Calculated properties

At the DFT (r2SCAN) level, Sr6S5Se (space group No. 12) (+0.75% biaxial strain in the (001) plane) shows a V/N of 28.4 A^3/atom. At the DFT (PBEsol) level, Sc2AgGa (space group No. 225) shows a V/N of 18.9 A^3/atom. At the PET-OMat-S (machine-learned potential) level, In7Sn2 (space group No. 162) (remark: without LO-TO splitting) shows an ω_max(Γ) of 84 cm-1. At the DFT (PBEsol) level, CuAuIn4 (space group No. 123) shows a bulk modulus K of 71 GPa. At the DFT (PBEsol) level, Ti3RuZn4 (space group No. 123) shows a ΔEf of -0.26 eV per atom. According to DFT (r2SCAN), TiMoCN (space group R-3m) has a N(E) within ~0.2 eV of EF of 0.482 states/eV per atom. According to DFT (PBEsol), TiSiC2 (space group No. 156) (-3% uniaxial strain along [0001], other dimensions held) has an E_strained − E_unstrained of 6.184 meV per atom and a uniaxial stress σ (positive in tension) of -5.346 GPa. At the DD-PBE0 level, BaSrCdAs2 (space group No. 36) (on the lattice of BaSrMgAs2) shows a computed VBM–CBM gap of 1.11 eV.